tetragonal MnHfAs2O8 [I-4m2], neutral arsenic vacancy (site 1 of 2), vs. pure elements, 36 atoms/cell | r²SCAN (remark: not the ground state; doubtful) | formation energy 6.38 eV
trigonal Hf4SnS7Se3 [P3m1], neutral selenium vacancy (site 2 of 3), vs. pure elements, 45 atoms/cell | r²SCAN (remark: doubtful: it includes the strain energy of another functional's geometry) | formation energy 3.69 eV
rhombohedral Hf8C5N3 [R-3m], neutral carbon vacancy (site 2 of 3), vs. pure elements, 32 atoms/cell | GGA-PBEsol | formation energy 1.69 eV
rhombohedral FeCo2 [R3m], neutral cobalt vacancy (6-fold site), Fe-rich environment, 24 atoms per supercell | GGA-PBEsol | formation energy 0.80 eV